Simulation summary

1. a-InGaZnO₄ cooled at a rate of 270 × 10¹² K/s, Ga atom (bonded to 4 O; 3.54 Å from the defect) at an O vacancy (charge +2; the missing O was bonded to 3 In and 1 Ga; nearest metals In at 2.2 Å, In at 2.3 Å, Ga at 2.3 Å, In at 2.7 Å and In at 3.4 Å): r²SCAN (remark: not checked against measurements; a learned potential made the glass; the structure isn't a minimum in HSE06; without the cell's charged background, about 0.2 eV higher per unit of positive charge; with the core hole its sign may differ) initial-state Ga 1s core-level binding energy shift relative to the Ga average in the defect-free film 0.20 eV, initial-state chemical shift of the Ga 1s XPS binding energy from the same atom's defect-free value 0.07 eV